crystal  case  functional  remark  relative energy with respect to the wurtzite phase [meV per formula unit]
layered hexagonal phase of GaN containing magnesium at 16.7% and tin at 16.7% of the cation sites, constrained to stay flat  fully relaxed, single Ga₃₂Mg₈Sn₈N₄₈ SQS  GGA-PBEsol  not checked against measurements  329.5
zinc blende Al0.67Sc0.33N with Ca on 8.33% of the cation sites and Ti on 8.33% of the cation sites  stress-free, one quasi-random Al24Sc16Ti4Ca4N48 cell  LDA  not checked against measurements  128.5
layered hexagonal (held flat) AlN with Mg on 25% of the cation sites and Zr on 25% of the cation sites, with the dopants filling adjacent basal planes in turn  stress-free, Al24Mg12Zr12N48 cell  GGA-PBEsol  not checked against measurements  -2.8
rocksalt-structured AlN with 16.7% of its cation sites taken by Li and 16.7% by Ta  fully relaxed, single Al₃₂Li₈Ta₈N₄₈ SQS  r2SCAN+rVV10  this method missed its lab check  -18.0
layered hexagonal (held flat) AlN with Sr on 4.17% of the cation sites and Si on 4.17% of the cation sites  stress-free, one quasi-random Al44Sr2Si2N48 cell  GGA-PBEsol  not checked against measurements  241.4
rock salt ZnO with S on 8.33% of the anion sites  Zn₄₈O₄₄S₄ supercell, zero stress  GGA-PBEsol  the same calculation in r2SCAN+rVV10 missed its lab check  283.5
rock salt GaN with Li on 16.7% of the cation sites and Nb on 16.7% of the cation sites  stress-free, one quasi-random Ga32Li8Nb8N48 cell  r²SCAN  the same calculation in r2SCAN+rVV10 missed its lab check  337.3
layered hexagonal phase of GaN containing beryllium at 25% and silicon at 25% of the cation sites, constrained to stay flat  fully relaxed, single Ga₂₄Be₁₂Si₁₂N₄₈ SQS  r²SCAN  not checked against measurements  484.4
layered hexagonal phase of Al₀.₇₅Sc₀.₂₅N containing calcium at 4.17% and silicon at 4.17% of the cation sites, constrained to stay flat  fully relaxed, single Al₃₂Sc₁₂Si₂Ca₂N₄₈ SQS  LDA  not checked against measurements  85.0
layered hexagonal phase of GaN containing lithium at 12.5% and tantalum at 12.5% of the cation sites, constrained to stay flat  fully relaxed, single Ga₃₆Li₆Ta₆N₄₈ SQS  r2SCAN+rVV10  not checked against measurements  196.9
layered hexagonal phase of Al₀.₆₇Sc₀.₃₃N containing zinc at 8.33% and silicon at 8.33% of the cation sites, constrained to stay flat  fully relaxed, single Al₂₄Sc₁₆Si₄Zn₄N₄₈ SQS  r2SCAN+rVV10  not checked against measurements  114.6
rs-AlN doped with 4.17 cation% Zn and 4.17 anion% O  fully relaxed, single Al₄₆Zn₂N₄₆O₂ SQS  GGA-PBEsol  the same calculation in r2SCAN+rVV10 missed its lab check  228.6
layered hexagonal phase of AlN containing boron at 16.7% and lutetium at 16.7% of the cation sites, constrained to stay flat  fully relaxed, single Al₃₂B₈Lu₈N₄₈ SQS  LDA  not checked against measurements  217.5
rock-salt AlN doped with 16.7 at.% Y (cation basis)  fully relaxed, single Al₄₀Y₈N₄₈ SQS  GGA-PBEsol  the same calculation in r2SCAN+rVV10 missed its lab check  313.7
zinc blende ZnO with Si on 2.08% of the cation sites and compensating vacancies on 2.08% of the cation sites  stress-free, one quasi-random Zn46SiO48 cell  r²SCAN  not checked against measurements  19.9
Zn-substituted BeO in the layered hexagonal phase, kept flat, with Zn at 16.7% cation-site occupancy  fully relaxed, single Be₄₀Zn₈O₄₈ SQS  GGA-PBEsol  not checked against measurements  266.7
B3-type AlN with cation-site occupancies of 8.33% Be and 8.33% Ti  fully relaxed, single Al₄₀Be₄Ti₄N₄₈ SQS  r²SCAN  not checked against measurements  35.2
layered hexagonal phase of Al₀.₇₅Sc₀.₂₅N containing calcium at 8.33% and titanium at 8.33% of the cation sites, constrained to stay flat  fully relaxed, single Al₂₈Sc₁₂Ti₄Ca₄N₄₈ SQS  HSE06 on r2SCAN+rVV10 geometries  not checked against measurements  82.6
rock-salt AlN with 6.25% of the cations replaced by Ca and 2.08% of the N atoms removed for charge neutrality  fully relaxed, single Al₄₅Ca₃N₄₇ SQS  GGA-PBEsol  the same calculation in r2SCAN+rVV10 missed its lab check  194.6
B3-type GaN with cation-site occupancies of 25% Ca and 25% Ge  fully relaxed, single Ga₂₄Ca₁₂Ge₁₂N₄₈ SQS  LDA  not checked against measurements  66.3
layered hexagonal phase of GaN containing magnesium at 25% and germanium at 25% of the cation sites, constrained to stay flat  fully relaxed, single Ga₂₄Mg₁₂Ge₁₂N₄₈ SQS  HSE06 on r2SCAN+rVV10 geometries  not checked against measurements  386.2
layered hexagonal (held flat) AlN with Ga on 12.5% of the cation sites and Y on 12.5% of the cation sites  stress-free, one quasi-random Al36Ga6Y6N48 cell  r2SCAN+rVV10  not checked against measurements  243.7
layered hexagonal phase of GaN containing strontium at 4.17% and germanium at 4.17% of the cation sites, constrained to stay flat  fully relaxed, single Ga₄₄Sr₂Ge₂N₄₈ SQS  HSE06 on r2SCAN+rVV10 geometries  not checked against measurements  482.6
B3-type ZnO with cation-site occupancies of 16.7% Na and 16.7% Y  fully relaxed, single Zn₃₂Na₈Y₈O₄₈ SQS  LDA  not checked against measurements  28.8